Simulation summary

We ran r2SCAN+rVV10 on tetragonal Ag3GeTe4 (space group I-42m, No. 121) and found that its absorption of a small sphere in water (400 to 700 nm) is 11 μm²/μm³ and its absorption of a small sphere in water (700 to 1350 nm) is 11 μm²/μm³.
We ran DFT (r2SCAN) on LaScAu2Ga2 (space group P-3m1) and found that its absorption of a small sphere in water (400 to 700 nm) is 18 μm²/μm³ and its absorption of a small sphere in water (700 to 1350 nm) is 5.8 μm²/μm³.
We ran DFT (r2SCAN) on rhombohedral AcMg4In2 (space group R-3m, No. 166) and found that its absorption of a small sphere in water (400 to 700 nm) is 11 μm²/μm³ and its absorption of a small sphere in water (700 to 1350 nm) is 4.2 μm²/μm³.
We ran DFT (r2SCAN) on cubic MgTaRuRh (space group F-43m, No. 216) and found that its absorption of a small sphere in water (400 to 700 nm) is 9.6 μm²/μm³ and its absorption of a small sphere in water (700 to 1350 nm) is 3.9 μm²/μm³.
When CePt4P2 (space group Pnma) is calculated with DFT (r2SCAN), the absorption of a small sphere in water (400 to 700 nm) is 15 μm²/μm³ and the absorption of a small sphere in water (700 to 1350 nm) is 5.6 μm²/μm³.
We ran DFT (r2SCAN) on hexagonal tungsten tetraboride (space group P63/mmc, No. 194) and found that its absorption of a small sphere in water (400 to 700 nm) is 12 μm²/μm³ and its absorption of a small sphere in water (700 to 1350 nm) is 3.4 μm²/μm³.
When monoclinic Y4SbAsSe2 (space group P2/m, No. 10) is calculated with r2SCAN+rVV10, the absorption of a small sphere in water (400 to 700 nm) is 11 μm²/μm³ and the absorption of a small sphere in water (700 to 1350 nm) is 21 μm²/μm³.
We ran DFT (r2SCAN) on monoclinic Hf3Zr2Ni2 (space group C2/m, No. 12) and found that its absorption of a small sphere in water (400 to 700 nm) is 15 μm²/μm³ and its absorption of a small sphere in water (700 to 1350 nm) is 4.5 μm²/μm³.
When orthorhombic Sr3Zn9Al2 (space group Immm, No. 71) is calculated with DFT (r2SCAN), the absorption of a small sphere in water (400 to 700 nm) is 15 μm²/μm³ and the absorption of a small sphere in water (700 to 1350 nm) is 3.8 μm²/μm³.
We ran DFT (r2SCAN) on orthorhombic Ba3Ga3Ge2 (space group Cmcm, No. 63) and found that its absorption of a small sphere in water (400 to 700 nm) is 15 μm²/μm³ and its absorption of a small sphere in water (700 to 1350 nm) is 5.5 μm²/μm³.
When Ti2Ru3Sn (space group P4/mmm) is calculated with DFT (r2SCAN), the absorption of a small sphere in water (400 to 700 nm) is 6.5 μm²/μm³ and the absorption of a small sphere in water (700 to 1350 nm) is 2.2 μm²/μm³.
When tetragonal YZn9Al2 (space group I41/amd, No. 141) is calculated with DFT (r2SCAN), the absorption of a small sphere in water (400 to 700 nm) is 7.5 μm²/μm³ and the absorption of a small sphere in water (700 to 1350 nm) is 2.6 μm²/μm³.